Simulation summary

- SnGe2Si9 in #8: WC (remark: doubtful: it includes the strain energy of another functional's geometry) E_mix (ref. GeSi3 and SnSi3, both R3m) -0.157 meV per atom